| Formula | Case | Functional | Remark | Result |
|---|---|---|---|---|
| chd adsorbed on Rh(211) | chd: 1,3-cyclohexadiene | RPBE//rev-vdW-DF2 | the same calculation in rev-vdW-DF2 missed its lab check | adsorbate binding energy (negative = attractive) -1.52 eV; E_f (vs. CH4(g), H2(g)) 5.74 eV |
| amorphous form of InGaZnO4 | Ga atom (with a share of the trapped electrons; neighbours O at 1.90, 1.90 and 1.91 Å; nearest metal Zn at 2.49 Å; 1.42 Å from the defect) at an O vacancy (charge 0; the missing O was bonded to 2 Ga and 2 Zn; nearest metals Ga at 1.4 Å, Zn at 1.6 Å, Zn at 2.3 Å, Ga at 2.4 Å and Zn at 3.5 Å) | LAK ΔSCF on r²SCAN geometries | not checked against measurements; a learned potential made the glass | Ga 2p binding energy relative to the average for gallium in the defect-free film -0.40 eV |